According to RPBE-D3//r²SCAN+rVV10, Hf(NMe2)4 adsorbed on fluorinated bixbyite In2O3(111), with 10.1 F per nm² (coverage 0.56 per nm², intact) (remark: not checked against measurements; the gap nearly closes, so it's sensitive to the cell and method; one of several forms of this termination; a bond of the surface opens) has an adsorption energy (negative if bound) of -2.56 eV.
At the r²SCAN+rVV10 level, the etch step HF(g) → F (on 1 Zr) + H (on 1 O) (HF splitting its H-F bond, starting over Zr and O) on monoclinic-phase ZrO<sub>2</sub>(-111) after hydroxylation, with 2.3 nm⁻² terminal OH, 2.3 nm⁻² bridging OH and 2.3 nm⁻² H<sub>2</sub>O (1.33 nm² cell) shows a theoretical gap of the thin slab with its surface states (before the step) of 4.48 eV, a theoretical gap of the thin slab with its surface states (at the transition state) of 4.45 eV and a theoretical gap of the thin slab with its surface states (with the products adsorbed) of 4.46 eV.
According to HISS, a vacancy of Si next to interstitial O in zinc-blende SiGe (F-43m) (an ordered alloy, net spin 0 μB at charge 0 and 1 μB at charge -1) (remark: the same atoms are lower as another defect; such values missed their lab check) has a relaxation energy (charge 0, from the geometry of charge -1) of 0.14 eV, a Huang Rhys factor (charge 0, from the geometry of charge -1) of 10, an effective phonon energy (charge 0, along the 0/-1 configuration coordinate) of 14 meV, a relaxation energy (charge -1, from the geometry of charge 0) of 0.15 eV, a Huang Rhys factor (charge -1, from the geometry of charge 0) of 10 and an effective phonon energy (charge -1, along the 0/-1 configuration coordinate) of 14 meV.
At the HSE06 ΔSCF on r²SCAN+rVV10 geometries level, a Cl atom (in Cl3Ti; bonded to Ti; Cl-Ti 2.17 Å) of the adsorbed product of the step TiCl4 → TiCl3* + Cl* on bare Ge(100), with buckled dimers (p(2×2)) (coverage 0.78 per nm²) (remark: not checked against measurements; the product may have lower forms; less sure, as electrons probably drifted into a level that the hole pulls down) shows a core-level Cl 2p3/2 binding-energy shift (relative to Cl bonded to Ti in gaseous TiCl4) of -2.56 eV.
At the r²SCAN with half a core hole level, an O atom (neighbours In at 2.06 Å (which has 4 O), In at 2.16 Å (5 O), Zn at 2.16 Å (4 O), In at 2.34 Å (6 O); 2.42 Å from the defect) at an O vacancy (charge +2; the missing O was bonded to 2 In and 2 Zn; nearest metals Zn at 1.9 Å, Zn at 2.3 Å, In at 2.3 Å, In at 3.0 Å and Zn at 3.3 Å) in a-InGaZnO<sub>4</sub> at a low density of 4.75 g/cm³ (1 eV broadening, energy scale calibrated to ZnO's measured peak) (remark: not checked against measurements; a learned potential made the glass; the structure isn't a minimum in HSE06; includes a lasting rearrangement of the glass) shows a peak cross-section of the O K-edge absorption (1st of 3 peaks) of 1.04 Mb, a peak cross-section of the O K-edge absorption (2nd of 3 peaks) of 0.79 Mb and a peak cross-section of the O K-edge absorption (3rd of 3 peaks) of 0.78 Mb.
According to r²SCAN with HSE06 band edges, I on Se's site in MgZn3Se4 (P-43m) (an ordered alloy, in the growth that favours it most, with chemical potentials relative to the elements of -1.22 eV for I and -1.7 eV for Se) (remark: not converged with the cell's size; not checked against measurements) has a formation energy with Fermi level at valence band top (charge +1) of -1.06 eV and a formation energy with Fermi level in mid gap of 0.26 eV.
At the r²SCAN+rVV10 level, a Cl atom (in ClTi; bonded to Ti) of the adsorbed product of the step O-H* + (O)2TiCl2* → (O)3TiCl* + HCl (earlier: TiCl4 binds at O-H and loses Cl as HCl, then the grafted group loses Cl as HCl to another O-H) on hydroxylated α-Al<sub>2</sub>O<sub>3</sub> (0001) facet with bridge-bonded OH at a surface concentration of 15.3/nm² (coverage 0.73 per nm²) (remark: the product may have lower forms) shows a bond length Cl-Ti of 2.27 Å and a height above the adsorbate-free surface's top heavy atom of 3.0 Å.
According to r²SCAN+rVV10, the reaction O-CrO2Cl* + H2O → O-CrO2(OH)* + HCl (co-reactant's ligand exchange; following O-H* + CrO2Cl2 → O-CrO2Cl* + HCl; the grafted Cr is bonded to one O of the surface) on α-cristobalite SiO2(101) with 4.9 single silanols per nm² (1.63 nm² cell) (remark: this method missed its lab check on barriers) has an activation barrier (from the adsorbed state) of 0.79 eV, a transition-state energy (relative to the separated reactants) of 0.11 eV, a reverse barrier (from the adsorbed products) of 0.27 eV and an overall barrier (largest rise from any state to a later one, desorption included) of 0.89 eV.